Simulation summary

Q: What does r2SCAN give for Cu3Ag (No. 65)?
A: The mean Bader basin volume (Cu) is 12.0 Å³ and the mean Bader basin volume (Ag) is 15.7 Å³.

Q: What does r2SCAN give for ScCoZn3 (No. 2)?
A: The mean Bader basin volume (Sc) is 11.4 Å³, the mean Bader basin volume (Co) is 15.8 Å³ and the mean Bader basin volume (Zn) is 15.9 Å³.

Task: estimate the r2SCAN result for Rh4Ir2Pt3 (No. 12).
Answer: mean Bader basin volume (Rh) 13.4 Å³, mean Bader basin volume (Ir) 14.7 Å³ and mean Bader basin volume (Pt) 15.3 Å³

Q: What does r2SCAN give for MgTiSn4 (I4/mcm)?
A: The mean Bader basin volume (Mg) is 7.0 Å³, the mean Bader basin volume (Ti) is 13.3 Å³ and the mean Bader basin volume (Sn) is 30.8 Å³.

Task: estimate the r2SCAN result for YHfAg4 (P4/mmm).
Answer: mean Bader basin volume (Y) 15.5 Å³, mean Bader basin volume (Hf) 15.5 Å³ and mean Bader basin volume (Ag) 21.8 Å³

Task: estimate the r2SCAN result for Ba3CdTi2O8 (No. 164).
Answer: mean Bader basin volume (Ba) 24.2 Å³, mean Bader basin volume (Cd) 13.6 Å³, mean Bader basin volume (Ti) 8.1 Å³ and mean Bader basin volume (O) 15.9 Å³

Task: estimate the r2SCAN result for Np2ONS (No. 156).
Answer: mean Bader basin volume (Np) 18.3 Å³, mean Bader basin volume (O) 11.9 Å³, mean Bader basin volume (N) 14.3 Å³ and mean Bader basin volume (S) 24.5 Å³

Q: What does r2SCAN give for Pd2TiGe (No. 139)?
A: The mean Bader basin volume (Pd) is 16.8 Å³, the mean Bader basin volume (Ti) is 9.8 Å³ and the mean Bader basin volume (Ge) is 16.4 Å³.